Calculated properties

Within DFT (PBEsol), O₅TiW (space group P2₁) is found to have a G of 68 GPa and an elastic modulus of 178 GPa.
Within r2SCAN meta-GGA, GeHf₂N (space group P6₃/mmc) is found to have a G of 89 GPa and an elastic modulus of 229 GPa.
Within DFT (PBEsol), Sb₃Ti₅Zn (space group P6₃/mcm) is found to have a G of 82 GPa and an elastic modulus of 203 GPa.
Hf₃SSi₂ (space group Pmmn) was studied in r2SCAN meta-GGA, where its G equals 83 GPa and its elastic modulus equals 210 GPa.